Q: What does optB88-vdW//rev-vdW-DF2 give for the reaction 4 Pt(s) + B2H6(g) → 2 Pt2B(s) + 3 H2(g) (remark: not checked against measurements)?
A: The reaction energy from total electronic energies is -0.87 eV, the free energy change of the reaction at 200 °C, 1 bar of each gas is -2.36 eV, the free energy change of the reaction at 300 °C, 1 bar of each gas is -2.59 eV and the free energy change of the reaction at 400 °C, 1 bar of each gas is -2.84 eV.

Task: estimate the r²SCAN result for a Zn atom (bonded to 5 O at 1.93 to 2.34 Å) in amorphous oxide of In and Zn in the atomic ratio 2:1 (defect-free, melt-quenched sample 6) (remark: such values missed their lab check; a learned potential made the glass).
Answer: QCC C_Q for Zn-67 -19.9 MHz and asymmetry parameter of the nuclear quadrupole interaction 0.77

Q: What does r2SCAN on HSE06 geometries give for aluminum incorporated on the boron sublattice adjacent to a nitrogen-site vacancy in hexagonal boron nitride (at the measured lattice, charge 0, spin 1/2, about C2 symmetry, nucleus: N with 2 B at 1.41 to 1.43 Å and 1 Al at 1.79 Å, 2.9 Å from the atom with the most spin, mean of 2 alike) (remark: in a test radical the isotropic part was over 25% off the all-electron value)?
A: The isotropic hyperfine parameter A<sub>iso</sub> of ¹⁴N is 2.94 MHz and the nitrogen-14 anisotropic hyperfine parameter (A∥ − a)/2 is 0.64 MHz.

Q: What does r2SCAN on HSE06 geometries give for scandium incorporated on the zirconium sublattice adjacent to interstitial hydrogen in monoclinic zirconium dioxide (space group No. 14) (charge -1, spin 1/2, about C1 symmetry, nucleus: Zr with 7 O at 2.09 to 2.26 Å, 3.35 Å from the atom with the most spin) (remark: not checked against measurements; this charge is never the stable one)?
A: The quadrupolar coupling constant of ⁹¹Zr is -18.6 MHz.

Task: estimate the DD-RSH-CAM result for interstitial ruthenium in C-type scandia (remark: a lower state may be missing; less sure for a partly filled d or f shell; the carriers may be the host's own; a charge may not be stable; the host's gap may be too wide; this method missed its lab check).
Answer: ε(3+/4+) − E<sub>v</sub> 1.25 eV and E<sub>c</sub> − ε(3+/4+) 6.03 eV

Task: estimate the optB88-vdW//rev-vdW-DF2 result for SiICH3 adsorbed on Mo/Si-terminated tetragonal MoSi2(110) (remark: the same calculation in rev-vdW-DF2 missed its lab check; some starts fell apart, so it may be short-lived).
Answer: formation energy relative to CH<sub>4</sub>(g), SiH<sub>4</sub>(g), HI(g) and H<sub>2</sub>(g) -1.80 eV

Task: estimate the harmonic transition-state theory on optB88-vdW//rev-vdW-DF2 result for Si<sub>3</sub>H<sub>8</sub>* dissociation into SiH<sub>3</sub>SiH<sub>2</sub>SiH<sub>2</sub>* and H* on the Si-terminated (112) surface of tetragonal WSi<sub>2</sub> with 14.5 preadsorbed F atoms per nm² (1.24 nm² of surface per periodic cell) (remark: the same calculation in rev-vdW-DF2 missed its lab check on clean surfaces' barriers; the surface itself rearranges; the layer rearranges into a lower form than its reference; the layer has a lower arrangement that the search missed; counts from the reactant's rearranged layer; the top may be too high, as its layer is in a higher form than the reactant's; may include a further rebuilding of the surface).
Answer: log10 k<sub>fwd</sub> (s⁻¹) at 200 °C -6.0, log10 k<sub>fwd</sub> (s⁻¹) at 300 °C -2.8 and log10 k<sub>fwd</sub> (s⁻¹) at 400 °C -0.6

Task: estimate the r2SCAN-D4/SMD//B3LYP-D4 result for aqueous-phase rupture of the Si–O linkage in Si(OSiH<sub>3</sub>)<sub>2</sub>(OH)-OH, a cluster mimicking SiO<sub>2</sub>, by HF<sub>2</sub>⁻ in the presence of NH<sub>4</sub>⁺ (reactants plus 3 explicit H2O, preformed etchant complex conc. 1 M, associative mechanism) (remark: this method missed its lab check).
Answer: Gibbs free energy barrier at 25 °C (largest rise from the reactants or any preceding minimum) 46.9 kJ mol⁻¹ and log10 of the reaction rate per bond in 1/s from the Eyring equation at 25 °C with the preassociated etchant complex at 1 M 4.6